## monofluorosilane (Pnma, #62)
r2SCAN+D4 results
energy of formation: -0.81 eV/atom

## CdPt2La2 (P4/mbm, #127)
r²SCAN results
energy of formation: -1.08 eV/atom

## AlMnLiF6 (R3, #146)
GGA-PBE results
energy of formation: -2.96 eV/atom

## Pd8B (P-3m1, #164)
r²SCAN results
energy of formation: -0.12 eV/atom

## thulium oxide iodide (P4/nmm, #129)
vdW-DF-cx results
energy of formation: -2.85 eV/atom

## Fe2K3Cs4F11 (I4/mmm, #139)
r2SCAN+U results
energy of formation: -2.83 eV/atom

## PtMnP (Pnma, #62)
r²SCAN results
energy of formation: -0.53 eV/atom

## IrNiSr2O5 (P4/mmm, #123), no spin
r²SCAN results
energy of formation: -1.83 eV/atom

## Hg2BiTlS4 (P2/c, #13)
r2SCAN+rVV10 results
energy of formation: -0.32 eV/atom

## Sr2PBr (R-3m, #166)
HSEsol results
energy of formation: -1.74 eV/atom

## CsTl2NbSe4 (I-42m)
r2SCAN+rVV10 results
energy of formation: -0.91 eV/atom

## EuGaF5 (P21)
r2SCAN+rVV10 results
energy of formation: -3.46 eV/atom

## Ba2GaGeN (P21/m)
GGA-PBE results
energy of formation: -0.61 eV/atom

## Al2Sc (P63/mmc, #194)
r²SCAN results
energy of formation: -0.52 eV/atom
lab value: Al2Sc (Fd-3m): formation enthalpy = -141.6 kJ/mol (reaction calorimetry)

## V2Lu3Li5O10 (P-1, #2)
r2SCAN+U+rVV10 results
energy of formation: -2.88 eV/atom

## potassium dicyanamide (P-62m, #189)
r2SCAN+rVV10 results
energy of formation: -0.28 eV/atom

## SnRb4SeCl4 (C2/m, #12)
r2SCAN+rVV10 results
energy of formation: -1.86 eV/atom

## IrYbAs (P-62m, #189)
r²SCAN results
energy of formation: -1.00 eV/atom

## Mn2CaNaO4 (C2/m, #12)
r²SCAN results
energy of formation: -2.25 eV/atom

## InCo2Y6 (Immm, #71)
r²SCAN results
energy of formation: -0.23 eV/atom

## WBiYO6 (C2/m, #12)
HSE results
energy of formation: -2.33 eV/atom

## Mo2FeCsO8 (P-3m1, #164)
r2SCAN+U results
energy of formation: -1.99 eV/atom

## K2V2O5 (P4/mmm)
r2SCAN+U results
energy of formation: -2.19 eV/atom

## NiTi2P2 (Pmn21, #31)
r²SCAN results
energy of formation: -1.17 eV/atom